Calculated properties

| formula | symmetry | functional | one-shot GW lifetime of electrons 15 eV above the bottom of the conduction band [fs] |
|---|---|---|---|
| NaAgTiSe3 | P-31m | G0W0@r2SCAN | 0.48 |
| Na$_{2}$HgGeS$_{4}$ | Pmn2$_{1}$, no. 31 | G0W0@r2SCAN | 0.77 |
| Li$_{4}$TeO$_{5}$ | I4/m, no. 87 | G0W0@r2SCAN | 8.54 |